{"formula": "BaNa4Cs", "sg": "F-43m", "xc": "r2SCAN", "root mean square Fermi velocity [10⁵ m/s]": 3.29, "plasma frequency ωp along a [eV]": 1.70, "plasma frequency ωp along b [eV]": 1.70, "plasma frequency along the c axis [eV]": 1.70}
{"formula": "Na4UO5", "sg": "I4/m", "xc": "r²SCAN+rVV10", "mass density [g/cm^3]": 5.35, "formation energy with respect to competing phases [meV atom⁻¹]": -70, "cohesive energy per atom [eV atom⁻¹]": 5.03}
{"formula": "TlGa4Al3I16", "sg": "P1", "xc": "HSE06", "theoretical Eg^dir [eV]": 3.36}
{"formula": "AlCo8Fe3Mn4", "sg": "Pm-3m", "xc": "r2SCAN", "bulk modulus [GPa]": 193}
{"formula": "polar orthorhombic zirconium(IV) oxide", "xc": "G0W0 from r²SCAN", "p-type Fermi surface complexity factor Nv*K* from G0W0": 1.2, "minimum directional hole effective mass (G₀W₀) [m_e]": 1.12, "maximum directional hole effective mass (G₀W₀) [m_e]": 6.46, "assured hole Fermi-surface complexity factor Nv*K* at the G₀W₀ level": 1.2, "assured G0W0 hole DOS effective mass [m_e]": 2.36}
{"formula": "GaLaN2", "sg": "P21/c", "xc": "G0W0 from r²SCAN", "theoretical difference between the direct and fundamental G0W0 band gaps without excitonic effects [eV]": 0.00}
{"formula": "ZnLaGeH", "sg": "P3m1", "case": "temperature: 300", "xc": "HSE06", "κL along the highest-κL direction (BTE, HSE06, 300 K) [W/mK]": 8.73, "average isotopically pure lattice thermal conductivity at 300 K (BTE, HSE06) [W/mK]": 8.23, "fraction of the scattering of heat-carrying phonons arising from four-phonon (4ph) processes in an HSE06 Boltzmann transport calculation at 300 K [%]": 8.8, "thermal-conductivity-weighted median phonon mean free path at 300 K from HSE06 BTE calculations [nm]": 41.4, "phonon thermal conductivity along a at 300 K from the BTE with HSE06 force constants [W/mK]": 8.73, "κ_lat along the b axis at 300 K from the phonon Boltzmann equation in HSE06 [W/mK]": 8.73}
{"formula": "PdZnO3", "sg": "P-31c", "xc": "r²SCAN+rVV10", "mass density [g/cm^3]": 6.92, "formation energy with respect to competing phases [meV atom⁻¹]": 51, "cohesive energy per atom [eV atom⁻¹]": 3.90}
{"formula": "Mn2CoO3", "sg": "P42/mmc", "xc": "r²SCAN+U", "net magnetization [μB/atom]": 0.00}
{"formula": "Li2BiAuO4", "sg": "I4/mcm", "xc": "HSE06", "net magnetization [μB/atom]": 0.00}
{"formula": "Sn2Cd2GeTe3SeS", "sg": "P3m1", "xc": "r²SCAN, on the structure from r²SCANh", "r2SCAN electronic dielectric constant ε∞": 15.34}
{"formula": "HgAg2SiSe3S", "sg": "Cm", "xc": "HSE06+D3", "net magnetization [μB/atom]": 0.00}